Simulation summary

We ran RPBE//rev-vdW-DF2 on dissociation of adsorbed Al(Me-amd) into adsorbed Al and adsorbed Me-amd on Co(0001) (Me-amd: N,N'-dimethylacetamidinate) and found that its activation energy from the adsorbed reactant is 1.96 eV.
We ran r²SCAN+rVV10//rev-vdW-DF2 on the bond-breaking step (CH₃)₃CNH₂* → CH₃C(CH₂)(CH₃)NH₂* + H* on oxygen-precovered ruthenium (0001), 9.8 O nm⁻² (simulation cell of 1.02 nm² in the surface plane) (remark: the same calculation in rev-vdW-DF2 missed its lab check on clean surfaces' barriers) and found that its activation energy from the adsorbed reactant is 0.79 eV and its ΔE_a,app (covered − clean), with gas-phase reference states is -0.07 eV.
When the overall reaction TiCl₄(g) + 4 Si₂H₆(g) = TiSi₂(s) + 2 SiCl₂(g) + 4 H₂(g) + 4 SiH₄(g) is calculated with RPBE//rev-vdW-DF2 (remark: this method missed its lab check, putting depositions too far uphill), the ΔE_elec of reaction is 2.46 eV, the free energy of reaction, ΔG_r, at 200 °C and a partial pressure of 1 bar for each gas is -0.45 eV, the free energy of reaction, ΔG_r, at 300 °C and a partial pressure of 1 bar for each gas is -0.99 eV and the free energy of reaction, ΔG_r, at 400 °C and a partial pressure of 1 bar for each gas is -1.53 eV.
When a C atom (in CO; bonded to O, and to N and Si of the surface) of reacted CO (inserted into a surface Si-N bond) on amorphous Si₃N₄ surface bearing 4.3 F nm⁻² and 4.3 NH nm⁻² (coverage = 0.86/nm2) is calculated with r²SCAN ΔSCF on r²SCAN+rVV10 geometries (remark: not checked against measurements; one small patch, and a learned potential made the glass; the surface is metastable, as it has a lower form; other products may be lower), the C 1s CLS in the initial-state approximation, relative to C bonded to O in isolated CO molecules is -0.61 eV.